Simulation summary

a single Rh adatom on Cu(100)
functional: r2SCAN+rVV10
remark: this method missed its lab check on barriers
lowest-barrier direction's hop activation energy: 0.894 eV
Ea for exchange with a surface atom: 0.804 eV

one Mo atom coadsorbed with 0.25 monolayer of Cl on Ru(0001)
functional: PBEsol
remark: not checked against measurements; it has partly or wholly broken a bond of the surface; probably depends on the cell's size; the added element's arrangement is assumed
lowest-barrier direction's hop activation energy: 1.049 eV

single Cu adatom on the W(110) surface whose outermost layer is one-quarter Ta
functional: r2SCAN+rVV10
remark: not checked against measurements; the added element's arrangement is assumed
lowest-barrier direction's hop activation energy: 0.495 eV

isolated Mo adatom on Mo(110) with 0.25 ML of Mn substituted into the surface layer
functional: RPBE
remark: not checked against measurements; the added element's arrangement is assumed
lowest-barrier direction's hop activation energy: 0.698 eV
Ea for exchange with a surface atom: 1.666 eV